compound, space group, system, functional, result, expt.
Al3ScC3, P6_3/mmc, +2.25% equibiaxial strain in (0001), PET-OMAD-S (machine-learned potential), lowest optical phonon at the zone centre (negative if imaginary) 36.81 cm⁻¹, -
rutile TiO2, P42/mnm, -1.6% uniaxial strain along [001], r2SCANh, calculated smallest direct gap 3.060 eV, "unstrained TiO2 (rutile, P42/mnm): smallest direct gap = 3.2 eV"
CuZr, Cm, +2.4% uniaxial strain along [100], PBEsol, volume 17 Å³ per atom, -
ordered GaSe0.125S0.875, P3m1, under an applied pressure of 0.5 GPa, PET-OMAD-S+D3(BJ) (machine-learned potential), volume 20 Å³ per atom, -